Calculated properties

We ran harmonic transition-state theory on rev-vdW-DF2 on the reaction Rh(acac)3* + H* → Rh(acac)2* + Hacac* on Rh(111) precovered with 5.1 H per nm² (1.57 nm² cell, Hacac: acetylacetone (enol), acac: acetylacetonate) (remark: this method missed its lab check on clean surfaces' barriers; the barrier may be too low, as DFT didn't follow the whole path; DFT didn't follow the whole path; may be too fast, as any rise to the separated fragments isn't counted) and found that its log10 k<sub>fwd</sub> (s⁻¹ per site, unit coverages) at 200 °C is -3.1, its log10 k<sub>fwd</sub> (s⁻¹ per site, unit coverages) at 300 °C is -0.1 and its log10 k<sub>fwd</sub> (s⁻¹ per site, unit coverages) at 400 °C is 2.0. When the reaction C2* → 2 C* on Mo(110) precovered with 10.7 O per nm² (slab cell with a surface area of 1.12 nm²) is calculated with harmonic transition-state theory on optB88-vdW//rev-vdW-DF2 (remark: the same calculation in rev-vdW-DF2 missed its lab check on clean surfaces' barriers; the layer rearranges into a higher form than its reference, and a lower one may exist; the layer has a lower arrangement that the search missed), the 200 °C forward rate constant, log10(k/s⁻¹) is 4.9, the 300 °C forward rate constant, log10(k/s⁻¹) is 6.4 and the 400 °C forward rate constant, log10(k/s⁻¹) is 7.4. We ran harmonic transition-state theory on RPBE//rev-vdW-DF2 on the reaction AlH2F* → AlH2* + F* on Al/Ni-terminated NiAl(110) and found that its 200 °C forward rate constant, log10(k/s⁻¹) is 5.8, its 300 °C forward rate constant, log10(k/s⁻¹) is 7.1, its 400 °C forward rate constant, log10(k/s⁻¹) is 8.1, its common logarithm of the rate constant of the back reaction in s⁻¹ per site, at 300 °C and unit coverages is 12.2 and its log10 of the fraction of gas-phase collisions with the surface that lead to reaction at 300 °C is 0.0. When scission of Si<sub>2</sub>H<sub>6</sub>* into SiH<sub>3</sub>SiH<sub>2</sub>* and H* on the (011) face of IrSi terminated by Si (axes b < a < c) is calculated with harmonic transition-state theory on r²SCAN+rVV10//rev-vdW-DF2 (remark: the same calculation in rev-vdW-DF2 missed its lab check on barriers; it probably has a faster way to split), the 200 °C forward rate constant, log10(k/s⁻¹) is 10.2, the 300 °C forward rate constant, log10(k/s⁻¹) is 10.5, the 400 °C forward rate constant, log10(k/s⁻¹) is 10.7 and the log10 of the fraction of gas-phase collisions with the surface that lead to reaction at 300 °C is -0.7. When the loss of one H atom from adsorbed N<sub>2</sub>H<sub>4</sub> to the Ir(111) surface, leaving NH<sub>2</sub>NH* and H* is calculated with harmonic transition-state theory on optB88-vdW//rev-vdW-DF2 (remark: the same calculation in rev-vdW-DF2 missed its lab check on barriers), the 200 °C forward rate constant, log10(k/s⁻¹) is 6.9, the 300 °C forward rate constant, log10(k/s⁻¹) is 7.9, the 400 °C forward rate constant, log10(k/s⁻¹) is 8.6, the common logarithm of the rate constant of the back reaction in s⁻¹ per site, at 300 °C and unit coverages is 4.7 and the log10 of the fraction of gas-phase collisions with the surface that lead to reaction at 300 °C is 0.0. When the reaction Ru(cymene)(chd)* + O* → Ru(cymene)* + cyclo[CH(O)CH2CH2CHCHCH]* on Ru(10-15) (chd: 1,3-cyclohexadiene, cymene: p-cymene) is calculated with harmonic transition-state theory on optB88-vdW//rev-vdW-DF2 (remark: the same calculation in rev-vdW-DF2 missed its lab check on barriers; the barrier may be far too high, as the path may not begin at the reactant's lowest pose), the log10 k<sub>fwd</sub> (s⁻¹ per site, unit coverages) at 200 °C is -15.6, the log10 k<sub>fwd</sub> (s⁻¹ per site, unit coverages) at 300 °C is -10.5, the log10 k<sub>fwd</sub> (s⁻¹ per site, unit coverages) at 400 °C is -6.9 and the common logarithm of the rate constant of the back reaction in s⁻¹ per site, at 300 °C and unit coverages is -4.8. We ran harmonic transition-state theory on optB88-vdW//rev-vdW-DF2 on the decomposition of adsorbed Mo((CH<sub>3</sub>)<sub>3</sub>CNH<sub>2</sub>)(NH) to adsorbed Mo(NH) and (CH<sub>3</sub>)<sub>3</sub>CNH<sub>2</sub> on the (001) surface of β-Mo<sub>2</sub>N terminated by molybdenum and nitrogen (remark: the same calculation in rev-vdW-DF2 missed its lab check on barriers; no saddle, and the path may rise further) and found that its 200 °C forward rate constant, log10(k/s⁻¹) is 8.1, its 300 °C forward rate constant, log10(k/s⁻¹) is 8.8 and its 400 °C forward rate constant, log10(k/s⁻¹) is 9.3. When CH<sub>3</sub>CH<sub>2</sub>CH<sub>2</sub>* → CH<sub>3</sub>CH<sub>2</sub>CH* + H* on the Si-terminated TaSi<sub>2</sub>(10-12) surface is calculated with harmonic transition-state theory on optB88-vdW//rev-vdW-DF2 (remark: the same calculation in rev-vdW-DF2 missed its lab check on barriers), the 200 °C forward rate constant, log10(k/s⁻¹) is 5.7, the 300 °C forward rate constant, log10(k/s⁻¹) is 7.0, the 400 °C forward rate constant, log10(k/s⁻¹) is 7.9 and the common logarithm of the rate constant of the back reaction in s⁻¹ per site, at 300 °C and unit coverages is 8.1. When loss of one H atom from adsorbed CH<sub>3</sub>CH<sub>2</sub>CHC to the surface, forming CH<sub>3</sub>CHCHC* and H*, on Si-terminated TiSi<sub>2</sub> (C54) (111) is calculated with harmonic transition-state theory on optB88-vdW//rev-vdW-DF2 (remark: the same calculation in rev-vdW-DF2 missed its lab check on barriers), the 200 °C forward rate constant, log10(k/s⁻¹) is 1.9, the 300 °C forward rate constant, log10(k/s⁻¹) is 3.8, the 400 °C forward rate constant, log10(k/s⁻¹) is 5.0 and the common logarithm of the rate constant of the back reaction in s⁻¹ per site, at 300 °C and unit coverages is 5.7. We ran harmonic transition-state theory on r²SCAN+rVV10//rev-vdW-DF2 on the reaction AlClI3* → AlClI2* + I* on Al/Ir-terminated IrAl(110) (remark: the same calculation in rev-vdW-DF2 missed its lab check on barriers; a bond is so stretched that an adsorbate may be little more than its pieces; the saddle has no imaginary mode on a rigid slab; further bonds break past the saddle) and found that its 200 °C forward rate constant, log10(k/s⁻¹) is 11.7, its 300 °C forward rate constant, log10(k/s⁻¹) is 11.8 and its 400 °C forward rate constant, log10(k/s⁻¹) is 11.9. When the reaction SiCl3N(CH3)2* → N(CH3)2* + SiCl3* on Ru/Si-terminated CsCl-type RuSi(110) is calculated with harmonic transition-state theory on optB88-vdW//rev-vdW-DF2 (remark: the same calculation in rev-vdW-DF2 missed its lab check on barriers; only an estimate, as no saddle converged), the 200 °C forward rate constant, log10(k/s⁻¹) is -1.2, the 300 °C forward rate constant, log10(k/s⁻¹) is 1.0, the 400 °C forward rate constant, log10(k/s⁻¹) is 2.5, the common logarithm of the rate constant of the back reaction in s⁻¹ per site, at 300 °C and unit coverages is -2.9 and the log10 of the fraction of gas-phase collisions with the surface that lead to reaction at 300 °C is -9.7. We ran harmonic transition-state theory on RPBE//rev-vdW-DF2 on CH<sub>3</sub>CH<sub>2</sub>CH<sub>2</sub>CH<sub>2</sub>* → CH<sub>3</sub>CH<sub>2</sub>CH<sub>2</sub>CH* + H* on the Si-terminated CoSi<sub>2</sub>(111) surface and found that its 200 °C forward rate constant, log10(k/s⁻¹) is 5.0, its 300 °C forward rate constant, log10(k/s⁻¹) is 6.3, its 400 °C forward rate constant, log10(k/s⁻¹) is 7.2 and its common logarithm of the rate constant of the back reaction in s⁻¹ per site, at 300 °C and unit coverages is 9.8. When the reaction NH* + O* → OH* + N* on N-terminated ε-TaN(10-11) is calculated with harmonic transition-state theory on r²SCAN+rVV10//rev-vdW-DF2 (remark: the same calculation in rev-vdW-DF2 missed its lab check on barriers; a much lower path may exist), the log10 k<sub>fwd</sub> (s⁻¹ per site, unit coverages) at 200 °C is -8.8, the log10 k<sub>fwd</sub> (s⁻¹ per site, unit coverages) at 300 °C is -5.0, the log10 k<sub>fwd</sub> (s⁻¹ per site, unit coverages) at 400 °C is -2.4 and the common logarithm of the rate constant of the back reaction in s⁻¹ per site, at 300 °C and unit coverages is 4.6. We ran harmonic transition-state theory on RPBE//rev-vdW-DF2 on the reaction C2H2* → CHC* + H* on Al-terminated γ-TiAl(110) and found that its 200 °C forward rate constant, log10(k/s⁻¹) is 8.4, its 300 °C forward rate constant, log10(k/s⁻¹) is 9.2, its 400 °C forward rate constant, log10(k/s⁻¹) is 9.8, its common logarithm of the rate constant of the back reaction in s⁻¹ per site, at 300 °C and unit coverages is 6.3 and its log10 of the fraction of gas-phase collisions with the surface that lead to reaction at 300 °C is 0.0. We ran harmonic transition-state theory on r²SCAN+rVV10//rev-vdW-DF2 on MoOBr<sub>3</sub>(ads) → MoOBr<sub>2</sub>(ads) + Br(ads) on hexagonal MoSi<sub>2</sub>(10-11) (Si termination) (remark: the same calculation in rev-vdW-DF2 missed its lab check on barriers; the surface itself rearranges; no saddle, as the path falls straight to the products) and found that its 200 °C forward rate constant, log10(k/s⁻¹) is 13.0, its 300 °C forward rate constant, log10(k/s⁻¹) is 13.1, its 400 °C forward rate constant, log10(k/s⁻¹) is 13.0 and its common logarithm of the rate constant of the back reaction in s⁻¹ per site, at 300 °C and unit coverages is 5.3. When the reaction TiI* → Ti* + I* on Si/Ti-terminated Ti5Si3(0001) is calculated with harmonic transition-state theory on r²SCAN+rVV10//rev-vdW-DF2 (remark: the same calculation in rev-vdW-DF2 missed its lab check on barriers; run without spin, with rev-vdW-DF2's change with spin added; the saddle has no imaginary mode on a rigid slab), the 200 °C forward rate constant, log10(k/s⁻¹) is 11.0, the 300 °C forward rate constant, log10(k/s⁻¹) is 11.2 and the 400 °C forward rate constant, log10(k/s⁻¹) is 11.4.